First-principles data

clean (001) face of HfO₂ in the monoclinic phase, surface Hf atom (bonded to 5 O and H, and to 2 C of the adsorbate; 0.8 Å below the adsorbate-free surface's top heavy atom) beside intact adsorbed ZnEt2, θ = 0.95 nm⁻² | HSE06 ΔSCF on r2SCAN+rVV10 geometries (remark: its lab check passed, but had no case like this; the surface is metastable, as it has a lower form; its calibration, in a metal, may not carry over; less sure for a transition metal in a compound) | core-level Hf 4f7/2 binding energy (from the vacuum level of the adsorbate-free surface, calibrated to one measured line): 22.22 eV